Calculated properties

V15TlF48 (No. 2) was studied in r2SCAN+U, where its energy of formation equals -3.11 eV/atom.
Within DFT (r2SCAN), Sn3Ga4Ti10 (No. 51) is found to have an energy of formation of -0.47 eV/atom.
Within r2SCAN+rVV10, LaReO7C (No. 14) is found to have an energy of formation of -2.30 eV/atom.
Within r2SCAN+rVV10, ZnP6ON10 (No. 12) is found to have an energy of formation of -0.69 eV/atom.
Ni15WTa4 (No. 87) was studied in DFT (r2SCAN), where its energy of formation equals -0.28 eV/atom.
Within r2SCANh, Fe8Y23SbO48 (No. 1) is found to have an energy of formation of -3.30 eV/atom.
Within DFT (r2SCAN), ZrPa2N3 (No. 71) is found to have an energy of formation of -1.47 eV/atom.
Ba4CsO4 (No. 63) was studied in r2SCAN+rVV10, where its energy of formation equals -2.43 eV/atom.
Y2Zr5N8 (C2/m) was studied in DFT (r2SCAN), where its energy of formation equals -1.85 eV/atom.
CuSr3AsTe2 (No. 194) was studied in r2SCAN+rVV10, where its energy of formation equals -1.52 eV/atom.
Within r2SCAN+rVV10, Ge34Sb5 (No. 2) is found to have an energy of formation of 0.06 eV/atom.
Within r2SCAN+U, Ni19FeO20 (C2/c) is found to have an energy of formation of -1.24 eV/atom.